BEEF-vdW gives BaTaN3 in Cmcm a cell volume per atom of 18.3 Å³/atom.